Computed values

Ta2Nb3Au (space group Cmmm) | MS-PBEl (remark: doubtful: it includes the strain energy of another functional's geometry) | mixing enthalpy with respect to Cmmm Nb5Au and Cmmm Ta5Au 6.808 meV atom⁻¹